DFT results

Task: estimate the DD-PBE0 on HSE06 geometries result for Si on In's site next to interstitial O in bixbyite In2O3 (Ia-3) (charge +2, spin 1/2, on the In site with 6 O at a mean 2.19 Å, about C1 symmetry, nucleus: In with 6 O at 2.10 to 2.31 Å, 3.22 Å from the atom with the most spin) (remark: the isotropic part lacks core polarization).
Answer: ¹¹⁵In isotropic hyperfine constant -28.5 MHz and b(¹¹⁵In) (A∥ = a + 2b) 2.19 MHz